Simulation summary

1. GaAgPdPt [P4mm]: PBEsol incompressibility 174 GPa
2. AgAu5In2 [Pmm2]: MACE-MPA-0 (machine-learned potential) incompressibility 98 GPa
3. Cu5Pt [Cmmm], at 5 GPa: EAM (force field) incompressibility 185 GPa
4. AlCoRuTi [Pmmm]: PET-OMat-S (machine-learned potential) incompressibility 191 GPa
5. HfTiAsB [P63mc]: r²SCAN incompressibility 150 GPa
6. Zr5Hf2C3N4 [R3m]: PET-OMat-S (machine-learned potential) incompressibility 233 GPa
7. Al4In2YGd [P4/mmm]: HSE12s incompressibility 70 GPa
8. LiNbS3 [R-3]: MACE-MPA-0 (machine-learned potential) incompressibility 31 GPa
9. Ni3Pd2Co2 [R3m]: EAM (force field) incompressibility 162 GPa
10. GeTi4C4Sn [I-4]: MACE-MPA-0 (machine-learned potential) incompressibility 108 GPa
11. Kr [Fm-3m]: PBEsol+D3(BJ) incompressibility 2 GPa [measured: Kr (solid, Fm-3m): bulk modulus 3.34 GPa (4 K, piston-cylinder compression)]
12. ScPt5As [P4/mmm]: MACE-MPA-0 (machine-learned potential) incompressibility 192 GPa
13. TaHf3N [Pm-3m]: PBEsol incompressibility 183 GPa
14. InOsHf2 [P4/mmm]: r²SCAN incompressibility 132 GPa
15. Lu2MgB6 [P63/mmc]: PBEsol incompressibility 174 GPa
16. InLiRb2H6 [Fm-3m]: MACE-MPA-0 (machine-learned potential) incompressibility 25 GPa
17. Mo5V3 [Cmmm]: MACE-MPA-0 (machine-learned potential) incompressibility 283 GPa
18. In3Mg [Pm-3m]: r²SCAN incompressibility 45 GPa
19. Sn4NiAuPd4 [Pm]: PBEsol incompressibility 130 GPa
20. CrMnAl2 [P4/mmm]: PBEsol incompressibility 146 GPa
21. MoNb11 [Immm]: PBEsol incompressibility 189 GPa
22. SnIn3Au2Pd2 [Pmm2]: PET-OMat-S (machine-learned potential) incompressibility 81 GPa
23. Al5Ag [P4/mmm]: PBEsol incompressibility 90 GPa
24. Ag3Cr [I4/mmm]: HSE06 incompressibility 83 GPa